Calculated properties

## hexagonal LiH in P6_3/mmc, hexagonal
a symmetry test for piezoelectricity results
maximum energy harvesting figure of merit e31,f²/ε: 0.0 GPa
hydrostatic piezoelectric strain constant: 0.0 pC/N
maximum shear piezoelectric coefficient: 0.0 pC/N
max. thickness-shear k²: 0.0 %